First-principles data

formula; case; theory; remark; result
am-InGaZnO₄; "H atom (neighbours Zn at 1.62 Å (which has 2 O); nearest O at 2.93 and 2.94 Å; H at 1.80 Å) with the most spin in its sphere at an O vacancy holding two H (charge +1; as two H on metals; the missing O was bonded to 1 Ga and 2 Zn; nearest metals Zn at 1.7 Å, Zn at 2.6 Å, Ga at 3.5 Å, Zn at 3.5 Å and Zn at 3.5 Å)"; r2SCAN; "a learned potential made the glass; this form is never the stable one in HSE06"; "isotropic hyperfine coupling a_iso(¹H) 717 MHz; smallest-magnitude eigenvalue of the ¹H hyperfine matrix 713 MHz; principal hyperfine parameter Aii of ¹H (second largest in magnitude) 716 MHz; largest-magnitude principal value of the ¹H hyperfine tensor 721 MHz"
1,4-di-tert-butyl-1,4-diazabutadiene adsorbed on α-cristobalite SiO2(101) with 4.9 single silanols per nm²; coverage 0.61 × 10¹⁴ cm⁻², molecular state; r2SCAN+rVV10; this method missed its lab check; adsorption energy (negative if bound) -1.12 eV